Computed values

Task: estimate the r2SCAN shifted to the HSE06 gap result for BBiO5Ti [C2/c].
Answer: optical absorption edge at 1 μm⁻¹ (direct transitions only) 3.54 eV, computed energy difference ΔE (absorption onset minus band gap) 0.31 eV, optical absorption edge at 10 μm⁻¹ (direct transitions only) 3.84 eV, absorption coefficient at 589 nm from direct transitions 0.00 per μm and ideal solar cell efficiency for a 0.5 μm thick absorber with direct absorption only 1.0 %

Q: What does r2SCAN+rVV10 give for BeCs2Se4Sn [Fddd]?
A: The magnitude of the Be quadrupole coupling constant is 0.068 MHz, the highest-frequency Be NQR line is 0.037 MHz, the zz component of the Sn electric-field-gradient tensor in its principal axis system is -2.09 ×10²¹ V/m², the Sn-site field-gradient asymmetry parameter is 0.13, the zz component of the Se electric-field-gradient tensor in its principal axis system is 27.4 ×10²¹ V/m² and the Se-site field-gradient asymmetry parameter is 0.55.

Q: What does r2SCAN+U+rVV10 give for I6SbTlV [P312]?
A: The electron density-of-states effective mass is 3.3 m0, the conduction-band effective DOS at 300 K is 1.5e+20 cm^-3, the energy offset of the next same-spin conduction band is 0.00 eV, the hole mass is 7.3 m0, the density-of-states mass m_d* for holes is 6.8 m0 and the effective density of states in the valence band at 300 K is 4.5e+20 cm^-3.

Q: What does r2SCAN+rVV10 give for C13H14N4S [Pc]?
A: The ΔH_f is -0.03 eV per atom.

Q: What does r²SCAN give for BiErGeO5 [Pbca]?
A: The magnitude of the Ge quadrupole coupling constant is 17.2 MHz and the highest-frequency Ge NQR line is 2.69 MHz.

In the lab, Yb2C3 (I-43d) shows a density of 9.65 g/cm³ (Pu2C3 type, X-ray density; prepared at 70 kbar, 1300 C, X-ray diffraction).
Q: What does r²SCAN give for Yb2C3 [I-43d]?
A: The G is 63.5 GPa, the E is 156 GPa, the Poisson coefficient is 0.23, the ρ_calc is 9.36 g/cm3, the bulk modulus B is 96.2 GPa and the universal anisotropic index is 0.21.

Q: What does r²SCAN give for Co2Ni4Rh3 [P-1]?
A: The mean Bader charge on cobalt atoms is 0.31 e, the mean Bader charge on nickel atoms is 0.09 e and the mean Bader charge on rhodium atoms is -0.32 e.

Q: What does r²SCAN give for InIr2Si2 [I4/mmm]?
A: The Fermi-level density of states g(E_F) in the presence of SOC is 0.28 per eV per atom.

Q: What does r2SCAN+rVV10 give for As2Cs2K3Ni [P63/mmc]?
A: The mean Bader charge on cesium atoms is 0.62 e, the mean Bader charge on potassium atoms is 0.72 e, the mean Bader charge on nickel atoms is -0.36 e and the mean Bader charge on arsenic atoms is -1.51 e.

Q: What does r²SCAN give for Ba2CuO6Sb [I4/mmm]?
A: The Im ε_inter at ħω = 0.5 eV is 0.28, the Im ε_inter at ħω = 0.75 eV is 2.0, the Im ε_inter at ħω = 1 eV is 8.4, the Im ε_inter at ħω = 1.25 eV is 12, the Im ε_inter at ħω = 1.5 eV is 15 and the Im ε_inter at ħω = 2 eV is 6.8.

Task: estimate the r²SCAN result for Sc3Pt4In4 [Immm].
Answer: width of the energy range where the principal components of Re ε differ in sign 0.00 eV and average interband dielectric loss factor ε″ over the 800–2500 nm band 47

Q: What does HSE give for C3N6Sm2 [C2/m] (remark: 4f levels left out)?
A: The computed bandgap is 3.57 eV.

Q: What does r²SCAN give for Ba3O9SnTa2 [P-3m1]?
A: The computed bandgap is 1.87 eV.

Task: estimate the r²SCAN result for Rh2Sc2Zn [C2/c].
Answer: atomic volume 17.3 Å³/atom

Task: estimate the r2SCAN + spin-orbit coupling result for BrRhTe2 [C2/m].
Answer: r2SCAN E_g w/ SOC 0.26 eV

Q: What does r2SCAN+rVV10 give for K2Se6Y2Zr [C2/m]?
A: The E(VB) − E(VB−1) is 0.00 eV.